Computed values

## TiSn(BO3)2 (R-3, No. 148)
r2SCAN meta-GGA results
slope of E_g versus pressure: -52.7 meV/GPa
calculated change in band gap per unit volumetric strain: 5.81 eV
calculated V(∂E_g^dir/∂V): 5.80 eV
bulk modulus B: 110 GPa